DFT results

- wurtzite AlN with Y on 41.7% of the cation sites, stress-free, one quasi-random Al28Y20N48 cell, single domain: DFT (PBEsol) (remark: not checked against measurements) elastic constant C11 222 GPa, elastic constant C12 123 GPa, elastic constant C13 120 GPa, elastic constant C33 179 GPa, elastic constant C44 68 GPa